{"compound": "Se₅TeTi₂", "space_group": "Pm, No. 6", "method": "r2SCAN+D3(BJ)", "formation energy from the elements [eV/atom]": -0.90}
{"compound": "In₂O₅SeSr₃", "space_group": "P4/mmm, No. 123", "method": "r²SCAN", "formation energy from the elements [eV/atom]": -2.32}
{"compound": "GeSiZr₄", "space_group": "I422, No. 97", "method": "HSE06", "V/N [Å^3/atom]": 19.6}
{"compound": "CaCo₂GaSi", "space_group": "I4mm, No. 107", "method": "MACE-MPA-0 (machine-learned potential)", "formation energy from the elements [eV/atom]": -0.45}